DFT results

crystal	space group	system	method	surface energy [J/m2]
rhombohedral Ni<sub>2</sub>CoSc<sub>4</sub>(0001) slab	R-3m	-	r2SCAN meta-GGA	0.96
hexagonal CoTe (cobalt monotelluride)	P6<sub>3</sub>/mmc	(10-11) facet, terminated at a different atomic plane	r2SCAN+rVV10	0.98
Ba2ThO4	Pbam	(010) surface	r2SCAN meta-GGA	0.74
rhombohedral Cu<sub>3</sub>RhMg<sub>2</sub>(0001) slab	R-3m	-	r2SCAN meta-GGA	1.42
tetragonal Bi<sub>2</sub>ZnBa(105) slab	I4/mmm	-	DFT (PBEsol)	0.48
ThOsB4	Cmmm	(010) surface	r2SCAN+rVV10	2.66
tetragonal ZnIr<sub>2</sub>Ta(213) slab	I4/mmm	-	r2SCAN meta-GGA	2.62
ZnTi<sub>2</sub>N MAX phase(10-10) slab	-	-	DFT (PBEsol)	1.86